ZrPtSe3Te, sheet, +1% biaxial strain in its plane / CHGNet 0.3.0 (machine-learned potential) / energy relative to the unstrained cell: 0.594 meV/atom / mean in-plane stress, positive in tension: 0.234 N/m
M'-type lutetium tantalate, +2% isotropic strain within the (001) plane / GGA-PBEsol / longest distance from Lu to its first shell of neighbours: 2.650 Å / strain normal to the (001) plane: -1.192 %